DFT results

rhombohedral Sc4Rh3Pt (space group R-3m) by r2SCAN => absorptive part of the interband relative permittivity at 3 eV 6.0, absorptive part of the interband relative permittivity at 5 eV 13
tetragonal VWIr6 (space group P4/mmm) by r2SCAN => absorptive part of the interband relative permittivity at 3 eV 32, absorptive part of the interband relative permittivity at 5 eV 12